Compound, System, Functional, Remark, Gibbs free energy of TS2 (Al–N bond cleavage) relative to the separated reactants at 25 °C [kJ mol⁻¹]
acetic acid-induced Al–N scission in Al(OH)2(H2O)-NHAl(OH)2(H2O) (a cluster mimicking AlN) in aqueous medium, "3 further explicit waters, etchant at 1 mol/L, a path on which the metal first binds the new group", ωB97M-V/SMD//B3LYP-D4, "this method missed its lab check; no saddle was found, so a constrained structure stands in for it; includes the metal's uptake of water; the metal may hold too few waters; forms with a further bridge, which can be much lower, were left out", 19.0